First-principles data

According to LAK on r2SCAN geometries, an O atom (bonded to 1 In, 1 Ga and 1 Zn; 3.98 Å from the defect) at interstitial H (charge +1; as a hydroxyl; nearest metals Zn at 2.5 Å, In at 2.6 Å, Zn at 2.6 Å, Ga at 2.7 Å and Zn at 2.9 Å) in amorphous InGaZnO4 of low density (5.53 g/cm³) (remark: such values missed their lab check; a learned potential made the glass; the structure isn't a minimum in HSE06; includes a lasting rearrangement of the glass) has a ¹⁷O quadrupole coupling constant (C_Q) of 4.39 MHz.